DFT results

[DFT-r2SCAN] CaBi2Te4 (#166): shear modulus G = 14 GPa, elastic modulus = 34 GPa
[r2SCAN+U] Mn2V3O8 (C2/m): shear modulus G = 48 GPa, elastic modulus = 131 GPa
[DFT-r2SCAN] Y2TeSe2 (Immm): shear modulus G = 24 GPa, elastic modulus = 60 GPa
[r2SCAN+U] CaCuMg30O32 (#123): shear modulus G = 124 GPa, elastic modulus = 298 GPa